DFT results

NH₂ adsorbate on a tetragonal MoSi₂(112) slab with Si termination and a pre-existing N adlayer of 9.7 atoms nm⁻², slab area 1.24 × 10⁻¹⁴ cm² per cell by rev-vdW-DF2 (remark: the surface itself rearranges; the layer has a lower arrangement that the search missed; may include a further rebuilding of the surface) -> shortest bond from adsorbate N to surface Si 1.70 Å, longest N-H bond length within the adsorbate 1.02 Å
amorphous InGaZnO₄ cooled from the melt at 3 K/ps, O vacancy holding one H (charge 0; as H on metal; the missing O was bonded to 3 In; nearest metals In at 2.1 Å, In at 2.1 Å, In at 2.2 Å, Zn at 2.9 Å and Ga at 3.5 Å) by HSE06 on r2SCAN geometries (remark: not checked against measurements; a learned potential made the glass; it may ionize in a larger cell; this form is never the stable one in HSE06) -> standard deviation of the whole ESR pattern from In, Ga and H hyperfine splittings 165.5 mT, standard deviation of the whole ESR pattern from In, Ga and H hyperfine splittings (without the nucleus that adds most) 105.8 mT, participation ratio of the spin (as a share of a cell of about 170 atoms) 0.080
AlN (P6₃mc, No. 186), ordered alloy with zinc at a site fraction x = 1/8 on the aluminum sublattice, B4 parent lattice, cell formula Al₇ZnN₈, cell symmetry P3m1, total charge 0, shear plane (101̄0), shear direction [1̄21̄0], all other stresses zero by r2SCAN meta-GGA -> strain normal to the plane (at 21% shear strain) 2.5 %, strain normal to the plane (at 23.3% shear strain) 2.9 %, strain normal to the plane (at 24.5% shear strain) 3.0 %, strain normal to the plane (at 26.2% shear strain) 3.3 %, strain normal to the plane (at 28% shear strain) 3.4 %
bare (111)-oriented iridium surface, surface Ir atom (bonded to 9 Ir, and to Cl of the adsorbate; 0.1 Å above the adsorbate-free surface's top heavy atom) beside intact adsorbed SiMe3Cl, adsorbate coverage of 0.98 per nm² by r2SCAN+rVV10 (remark: at best metastable, as a reacted form is lower) -> shortest bond length Ir-Ir 2.71 Å, longest bond length Ir-Ir 2.74 Å, bond length Ir-Cl (to the adsorbate) 2.58 Å
a free-standing (111) film of 5 cation layers cut from rhombohedral (R3) HfO2, indexed on a 5.1 × 5.1 × 5.1 Å cell, at +1.5% biaxial strain, bare, faces named by its polarization as cut by one-shot HSE06 on r2SCAN+rVV10 orbitals and geometries (remark: not checked against measurements; the film left that phase as it relaxed, and what it became depends on the search; the k-mesh can miss a band edge) -> ionisation energy (polarization's positive face) 5.79 eV, ionisation energy (polarization's negative face) 7.88 eV, electron affinity (polarization's positive face) 1.77 eV, electron affinity (polarization's negative face) 3.87 eV, calculated band gap (counting any surface states) 4.01 eV
amorphous SiO₂ film surface with an areal OH density of 4.1/nm², reaction O-H* + MoO2Cl2 → O-MoO2Cl* + HCl at a full inhibitor layer of (dimethylamino)trimethylsilane (bound by SiMe3(NMe2) + H* → SiC3H9* + C2H7N; 2.8 per nm²), 1.45 nm² of surface per supercell by r2SCAN+rVV10 (remark: one patch of a glass that a learned potential made; the slab has a lower form) -> reacting H-Cl distance at the transition state 1.49 Å, reacting Mo-O distance at the transition state 2.00 Å, reacting O-H distance at the transition state 1.25 Å, reacting Mo-Cl distance at the transition state 2.91 Å
clean Si(001)-(2×1) surface with As as the topmost atomic layer, reaction P2(g) → P2* (adsorption of a growth species), slab model with a 2.36 nm² lateral cell by r2SCAN+rVV10 (remark: not checked against measurements) -> adsorption energy (negative if bound) -0.40 eV
4H-SiC (P63mc), S on Si's site, 4H polytype, charge 0, on the Si site with 4 C at 1.88 to 1.89 Å, atom: C with 1 S at 1.80 Å and 3 Si at 1.87 to 1.95 Å, 1.8 Å from the defect by HSE06 ΔSCF on r2SCAN geometries (remark: such values missed their lab check) -> core-level C 1s binding-energy shift (relative to the same site in the perfect crystal) 1.31 eV, core-level C 1s binding-energy shift (relative to the mean over C's sites in the perfect crystal) 1.28 eV